Calculated properties

ωB97M-V//ωB97X-D3(BJ) gives the gas-phase dissociative electron attachment e⁻ + MnCpF → MnCp⁻ + F (remark: not checked against measurements) a thermochemical threshold energy at 0 K of 4.80 eV.